Q: What does DD-r2SCAN give for gold substituting for hafnium in HZO (HfZrO4) (Pc, no. 7) (net spin 1 μB at charge 0 and 0 μB at charge -1) (remark: the host also self-traps holes; such barriers missed their lab check, and real ones can be far lower)?
A: The classical barrier to hole trapping by the defect in charge state -1, from configuration-coordinate curves is 0.15 eV and the Marcus barrier for valence-band hole capture by the -1 charge state is 0.10 eV.